Computed values

Within DFT-PBE, ordered Ga₀.₆Al₀.₄P₀.₂As₀.₈ (Cm) is found to have a heat of formation of -0.42 eV atom⁻¹.
The point defect V_Sc⁰ in Al₂BiScO₆ (R3) (40-atom cell, from the pure elements) was studied in DFT-PBEsol (remark: doubtful), where its formation enthalpy equals 10.84 eV.